First-principles data

## Sn3GeSi2N8 (space group Pm), neutral silicon monovacancy (site 2 of 2), supercell of 28 atoms
PBE+D3(BJ) results
remark: doubtful: the moment doesn't fit the electron count, so bands are partly filled on this k-mesh
computed largest energy gap near the Fermi level: 0.501 eV
computed ε(lowest unoccupied) − ε(highest occupied): 0.000 eV

## Sb4Se3Te3 (010) surface (space group C2/m), 6.2 Å thin film
PBE results
surface energy γ: 0.38 J m-2

## GeBiSbS4 (space group R3m), sheet, 2 ML
PBEsol results
remark: doubtful
ionization potential (IP): 5.63 eV

## Al3InN4 (010) surface (space group Cm), 4.8 Å thin film
PBEsol results
surface energy γ: 2.06 J m-2

## In, (001) film, about 12 Å thick
PBEsol results
density of states within about 0.2 eV of the Fermi energy: 0.536 states/eV per atom

## WMoS4 (space group Cm)
r2SCAN+D3(BJ) results
remark: doubtful
electron effective mass: 0.63 m₀

## CaCdF4 (100) surface (space group Pmmn), 7.8 Å thin film
PBE results
average distance from each atom to its closest neighbor: 2.304 angstrom
z_max − z_min of the slab's atomic positions: 5.891 angstrom
minimum interatomic distance: 2.253 angstrom

## In3GaSe2S2 (space group P3m1), neutral sulfur monovacancy (next to 3 In), supercell of 32 atoms
PBE+D3(BJ) results
average outward breathing displacement of the defect's nearest neighbours: -0.239 angstrom
largest displacement magnitude among host-lattice atoms: 0.240 angstrom

## Nb2CP (11-20) surface (space group P63/mmc), 8.2 Å thin film
r2SCAN results
surface energy γ: 2.58 J m-2

## Ta3TiC4 (space group P4/mmm), neutral tantalum monovacancy (site 2 of 2), 32 atoms per supercell, pure elements as reference
PBEsol results
ΔE_f: 4.98 eV

## GeAlAsSe (110) surface (space group P4/mmm), 11.0 Å thin film
PBE results
average distance from each atom to its closest neighbor: 2.594 angstrom
z_max − z_min of the slab's atomic positions: 8.389 angstrom
minimum interatomic distance: 2.554 angstrom

## Ge2STe (space group Cm), (010) surface, 17.9 Å film
PBE results
remark: doubtful: the cells may differ in a second way, such as a distortion that only some of them made, so their differences needn't come from the stated change
computed minimum direct band gap: 0.590 eV

## RuRh (11-20) surface (space group R-3m), 8.1 Å thin film
MACE-MPA-0 (machine-learned potential) results
surface energy γ: 2.67 J m-2

## L12 Ni3Pt (space group Pm-3m)
PBE results
net magnetic moment μ: 0.59 μB/atom
measured: saturation moment per atom 0.38 μB (Cu3Au type (L1_2), ordered, annealed, ordered; extrapolated to 0 K)

## ZrGeO4 (space group I41/a), (001) surface, 10.5 Å film
MACE-MPA-0 (machine-learned potential) results
surface energy γ: 0.89 J m-2

## B2 BeCo
PBE+rVV10L results
density of states within about 0.4 eV of the Fermi energy: 0.890 states/eV per atom
spin polarization ratio near the Fermi energy: -39.64 %
largest atomic spin magnetic moment: 0.381 μ_B
direction-averaged ω_p: 7.152 eV
product of resistivity and electron mean free path, averaged over directions: 4.733 10⁻¹⁶ Ω m²

## Zn2SnSiO6 (space group R3)
r2SCAN results
directionally averaged hole effective mass (harmonic mean): 2.506 m₀
ZnSnO3–ZnSiO3 mixing energy (R3c endmembers as reference): 12.03 meV per atom

## Na2Li2B2O5 (space group P1)
PBE results
average distance from Li to its 4 nearest neighbors: 2.083 angstrom

## Pt3TeS2Se3, sheet
PBEsol results
remark: doubtful: the cell and its end members may not have kept one structure
alloy formation energy referenced to the corresponding PtSSe and PtTeSe sheets: -6.187 meV per atom

## GaScAl2O6 (space group R3)
SevenNet-0 (machine-learned potential) results
C44: 89.30 GPa
highest Γ-point phonon frequency of the simulation cell: 670.6 1/cm
GaAl3O6–GaSc3O6 mixing energy (R3 endmembers as reference): 29.85 meV per atom
ν_H: 0.300
longitudinal acoustic velocity (polycrystalline average): 8.611 km/s
polycrystalline transverse sound velocity: 4.601 km/s

## willemite-II trisilicon tetranitride, neutral interstitial hydrogen, 28-site supercell, μ_Si at the Si-rich limit
MACE-MPA-0+D3(BJ) (machine-learned potential) results
ΔE_f: 0.22 eV

## ScBS3 (space group R-3c)
MACE-MPA-0 (machine-learned potential) results
atomic volume: 19.3 Å³/atom

## CdSnMoO6 (11-20) surface (space group P312), 8.0 Å thin film
PBE results
computed minimum direct band gap: 1.599 eV

## ZrSnTe (space group P4/nmm), neutral tellurium-on-zirconium antisite, supercell of 24 atoms
revPBE results
density of states within about 0.4 eV of the Fermi energy: 0.307 states/eV per atom